Calculated properties

| Formula | Space group | Case | Theory | Remark | Result |
|---|---|---|---|---|---|
| rhombohedral aluminum fluoride | - | Fe_i | r2SCAN with HSE06 band edges | - | (−/3−) CTL above the VBM 10.40 eV; (−/3−) CTL below the CBM 0.11 eV |
| scheelite-type CaMoO4 | I41/a | interstitial H | HSE06 | - | emission bandwidth at 300 K for hole capture by a center of charge 0 0.72 eV |
| Ge3SeS2 | P21/m | Se_Ge, 2e site (0.34, 0.25, 0.83) | r2SCAN+rVV10 with HSE06 band edges | further charges may be stable | (0/2−) CTL above the VBM 0.24 eV; (0/2−) CTL below the CBM 0.66 eV |
| Li2CdSiO4 | Pmn21 | (010)-oriented surface, Li2O2 termination above O, from the bulk band edges | HSE06 | - | ionization energy 7.10 eV |